DFT (LDA) predicts that wurtzite-type GaN with magnesium substituted on 8.33% and tin on 8.33% of the cation sites (stress-free, one Ga40Mg4Sn4N48 SQS, homogeneous ferroelectric reversal along the path through the layered-hexagonal nonpolar reference) (remark: not checked against measurements) has a switching barrier E_b of 397.4 meV per formula unit, an energy difference between the reversed and initial states at fixed dopant positions of 1.5 meV per formula unit and a P_s along c (ΔP/2) of 132.0 μC/cm².

DFT-r2SCAN gives wurtzite-type AlN with calcium substituted on 16.7% and zirconium on 16.7% of the cation sites ((0001) film, in-plane biaxial strain -1%, a single quasi-random Al32Ca8Zr8N48 configuration, best (lowest) unconstrained path found for reversing P in 48 f.u.) (remark: not checked against measurements) a switching barrier E_b of 23.6 meV per formula unit.

DFT (LDA) gives polar orthorhombic (Pca21) ZrO2 with In on 6.25% of the cation sites and compensating vacancies on 1.56% of the O sites (0% biaxially strained (001) film, disorder represented by a single Zr30In2O63 SQS, concerted polarization flip via Pbcm as the oxygens pass between cations from one side of their plane to the other) (remark: not checked against measurements) a switching barrier E_b of 148.7 meV per formula unit, an energy difference between the reversed and initial states at fixed dopant positions of 11.9 meV per formula unit and a P_s along c (ΔP/2) of 67.1 μC/cm².

HSE06 on r2SCAN+rVV10 geometries predicts that wurtzite-type GaN with beryllium substituted on 16.7% and silicon on 16.7% of the cation sites (zero external stress, single Ga32Be8Si8N48 SQS cell, lowest-lying free (unconstrained) switching path found, 48-f.u. cell) (remark: not checked against measurements) has a switching barrier E_b of 96.3 meV per formula unit.

r2SCAN+rVV10 predicts that polar orthorhombic (Pca21) HfO2 with Ba on 6.25% of the cation sites and compensating vacancies on 3.12% of the O sites (+2% biaxially strained (001) film, disorder represented by a single Hf30Ba2O62 SQS, concerted polarization flip via Pbcm as the oxygens pass between cations from one side of their plane to the other) (remark: not checked against measurements) has a switching barrier E_b of 145.2 meV per formula unit, an energy difference between the reversed and initial states at fixed dopant positions of 0.0 meV per formula unit and a P_s along c (ΔP/2) of 65.1 μC/cm².

r2SCAN+rVV10 gives polar orthorhombic (Pca21) Hf0.25Zr0.75O2 with Mg on 3.12% of the cation sites and compensating vacancies on 1.56% of the O sites (zero external stress, single Zr24Hf7MgO63 SQS cell, concerted ferroelectric switching via tetragonal geometry) (remark: not checked against measurements) a switching barrier E_b of 37.7 meV per formula unit, an energy difference between the reversed and initial states at fixed dopant positions of 9.7 meV per formula unit and a P_s along c (ΔP/2) of 49.4 μC/cm².

DFT-PBEsol predicts that Cd-doped wurtzite ZnS with Cd on 33.3% of cation sites (stress-free, one Zn32Cd16S48 SQS, homogeneous ferroelectric reversal along the path through the layered-hexagonal nonpolar reference) (remark: not checked against measurements) has a switching barrier E_b of 286.8 meV per formula unit, an energy difference between the reversed and initial states at fixed dopant positions of 0.1 meV per formula unit and a P_s along c (ΔP/2) of 60.5 μC/cm².

DFT-r2SCAN gives Ce-alloyed polar Pca2₁ HfO2 with Ce on 6.25% of cation sites ((001) film, in-plane biaxial strain +3%, a single quasi-random Hf30Ce2O64 configuration, best (lowest) unconstrained path found for reversing P in 32 f.u.) (remark: not checked against measurements; the path passes a structure below both polar states; its saddle is one of uniform reversal) a switching barrier E_b of 0.7 meV per formula unit.

DFT-PBEsol predicts that wurtzite GaN with Gd on 33.3% of the cation sites ((0001) film at -1% biaxial strain, one quasi-random Ga32Gd16N48 cell, lowest unconstrained path found for polarization reversal in 48 formula units) (remark: not checked against measurements; may be too low) has a switching barrier E_b of 47.5 meV per formula unit.

DFT-PBEsol predicts that polar orthorhombic (Pca21) Hf0.5Zr0.5O2 with Sr on 6.25% of the cation sites and compensating vacancies on 3.12% of the O sites ((111)-oriented film at -2% epitaxial strain, biaxial, one Hf15Zr15Sr2O62 special quasirandom structure, uniform switching in which polar layers become spacers and vice versa) (remark: not checked against measurements) has a switching barrier E_b of 66.8 meV per formula unit, an energy difference between the reversed and initial states at fixed dopant positions of 64.8 meV per formula unit and a P_s along c (ΔP/2) of 46.4 μC/cm².

DFT-r2SCAN gives wurtzite AlN with Ca on 16.7% of the cation sites and Ti on 16.7% of the cation sites ((0001) film at +2% biaxial strain, one quasi-random Al32Ca8Ti8N48 cell, uniform polarization reversal through the layered hexagonal structure) (remark: not checked against measurements) a switching barrier E_b of 224.0 meV per formula unit, an energy difference between the reversed and initial states at fixed dopant positions of -4.3 meV per formula unit and a P_s along c (ΔP/2) of 108.9 μC/cm².

DFT-PBEsol gives Mg-doped wurtzite BeO with Mg on 8.33% of cation sites (zero external stress, single Be44Mg4O48 SQS cell, lowest-lying free (unconstrained) switching path found, 48-f.u. cell) (remark: not checked against measurements) a switching barrier E_b of 44.8 meV per formula unit.

r2SCAN+rVV10 predicts that polar orthorhombic (Pca21) Hf0.5Zr0.5O2 with Lu on 6.25% of the cation sites and compensating vacancies on 1.56% of the O sites ((001) film at -2% biaxial strain, one quasi-random Hf15Zr15Lu2O63 cell, lowest unconstrained path found for polarization reversal in 32 formula units) (remark: not checked against measurements; the path passes a structure below both polar states) has a switching barrier E_b of 29.2 meV per formula unit.

DFT (LDA) gives polar orthorhombic (Pca21) Hf0.75Zr0.25O2 with Ba on 3.12% of the cation sites and compensating vacancies on 1.56% of the O sites (zero external stress, single Hf23Zr8BaO63 SQS cell, concerted ferroelectric switching via tetragonal geometry) (remark: not checked against measurements) a switching barrier E_b of 70.1 meV per formula unit, an energy difference between the reversed and initial states at fixed dopant positions of 48.6 meV per formula unit and a P_s along c (ΔP/2) of 51.1 μC/cm².

DFT-PBEsol gives ferroelectric orthorhombic HfO2 (space group Pca21) with 3.12% of the anion sites occupied by N and 3.12% by H (Hf32O60N2H2 simulation cell under stress-free conditions, homogeneous 180° switching with the roles of the ferroelectric and spacer layers reversed) (remark: not checked against measurements; another path to the same state is lower) a switching barrier E_b of 113.3 meV per formula unit.

DFT (LDA) predicts that polar orthorhombic (Pca21) Hf0.75Zr0.25O2 with Mg on 6.25% of the cation sites and compensating vacancies on 3.12% of the O sites (zero external stress, single Hf23Zr7Mg2O62 SQS cell, concerted ferroelectric switching via tetragonal geometry) (remark: not checked against measurements) has a switching barrier E_b of 32.4 meV per formula unit, an energy difference between the reversed and initial states at fixed dopant positions of 4.1 meV per formula unit and a P_s along c (ΔP/2) of 48.7 μC/cm².